First-principles data

Sc6Se2S3 [C2/m], (010) surface, 16.4 Å film by r2SCAN+D3(BJ) => vacuum work function 3.29 eV